Computed values

[LDA] CoPdPt2N (P4/mmm), on the lattice of CoPdNi2N: magnetic moment = 0.25 μB per atom
[LDA] tetragonal TaPd (P4/nmm, No. 129) (remark: without LO-TO splitting): highest optical phonon frequency at Γ = 199 cm-1
[HSE06] InGaAl2N4 (R-3m), at 20 GPa: theoretical band gap = 3.99 eV
[HSEsol] tetragonal Ti2Pt2NiCuAl2 (P-4m2, No. 115), uniaxial strain ε = -1% along [001]: density of states within about 0.2 eV of the Fermi energy = 0.380 states/eV per atom, total energy per atom referenced to zero strain = 0.346 meV/atom, uniaxial tensile stress (negative in compression) = -0.411 GPa